According to r²SCAN, tetragonal Al4Au4Ca (P42/nmc, No. 137) has a mean Ca Bader volume of 15.1 Å3, a mean Au Bader volume of 31.0 Å3 and a mean Al Bader volume of 8.5 Å3.
According to r²SCAN, trigonal InLaO6W (P-31c, No. 163) has an In 5p orbital occupancy per atom of 0.6, a band center ε_5p − E_VBM of occupied In states of -3.12 eV, a W 5d orbital occupancy per atom of 3.0, a band center ε_5d − E_VBM of occupied W states of -4.00 eV, an O 2p orbital occupancy per atom of 4.8 and a band center ε_2p − E_VBM of occupied O states of -1.91 eV.
At the HSE level, tetragonal Na4S4Ti (P-421c, No. 114) shows a calculated energy gap of 3.39 eV.
At the r²SCAN level, cubic Ag4Al4Ca3 (I-43m, No. 217) shows a reflectivity for light of wavelength 450 nm of 58 %, a reflectivity for light of wavelength 550 nm of 64 %, a reflectivity for light of wavelength 633 nm of 62 % and a reflectivity for light of wavelength 650 nm of 62 %.